orthorhombic BN [Fmm2] | DFT-LDA | m_h* (harmonic average over directions): 0.908 m_0
monoclinic Li4ZrTiO6 [C2] | DFT-LDA (remark: doubtful) | m_h* (harmonic average over directions): 1.354 m_0
Rb2Bi2Al2O7 [P-3m1] | DFT (PBE) (remark: doubtful) | m_h* (harmonic average over directions): 2.041 m_0
monoclinic In2GeSiO7 [Cm] | DFT (PBE) (remark: doubtful) | m_h* (harmonic average over directions): 1.688 m_0
monoclinic WMoS2Se2 [Pm] | DFT (PBE) | m_h* (harmonic average over directions): 0.821 m_0
monoclinic Ca4SeS3O12 [Pm] | DFT (PBE) (remark: doubtful) | m_h* (harmonic average over directions): 2.829 m_0
cubic Ba4TeSe3 [Pm-3m] | DFT (PBEsol) | m_h* (harmonic average over directions): 0.388 m_0 | VRH shear modulus G: 21.52 GPa | E_VRH: 54.18 GPa | maximum phonon frequency at Γ (simulation cell): 133.6 cm⁻¹ | E_mix (ref. BaTe and BaSe, both Fm-3m): 27.81 meV per atom | Hill-averaged Poisson ratio: 0.259
ScAlO3 [R3c] | DFT (PBE) | m_h* (harmonic average over directions): 1.114 m_0 | VRH shear modulus G: 98.10 GPa | E_VRH: 248.8 GPa | c11: 361.4 GPa | c12: 162.8 GPa; vs expt.: ScAlO3 (perovskite, Pnma): shear modulus 140 GPa (isotropic aggregate value)
monoclinic Sn2PbMg3Se6 [C2/m] | DFT (PBE) | m_h* (harmonic average over directions): 0.231 m_0 | VRH shear modulus G: 28.27 GPa | E_VRH: 72.23 GPa | maximum phonon frequency at Γ (simulation cell): 216.8 cm⁻¹ | E_mix (ref. PbMgSe2 and SnMgSe2, both R-3m): 0.610 meV per atom | Hill-averaged Poisson ratio: 0.277
tetragonal Na4Zn4SiCSe2 [I4mm] | DFT (PBEsol) | m_h* (harmonic average over directions): 1.355 m_0 | E_mix (ref. Na2Zn2CSe and Na2Zn2SiSe, both P4mm): -8.250 meV per atom
Sc3AlGaN5 [Cmcm] | DFT (PBE) | m_h* (harmonic average over directions): 0.325 m_0 | E_mix (ref. Sc3Ga2N5 and Sc3Al2N5, both I4/mmm): -0.610 meV per atom
monoclinic Bi4O4I3Br [Pm] | DFT-LDA | m_h* (harmonic average over directions): 0.834 m_0
trigonal In6Al5GaS6Se6 [P31m] | PBE+D3(BJ) | m_h* (harmonic average over directions): 0.349 m_0 | E_mix (ref. InGaSSe and InAlSSe, both P3m1): 1.881 meV per atom
monoclinic In4AlP3As2 [Cm] | DFT-LDA | m_h* (harmonic average over directions): 0.100 m_0
rhombohedral Li2BiAsO6 [R3] | DFT (PBE) (remark: doubtful) | m_h* (harmonic average over directions): 4.180 m_0
InGaSSe [P3m1], sheet, 4 layers | PBE+D3 | m_h* (harmonic average over directions): 2.164 m_0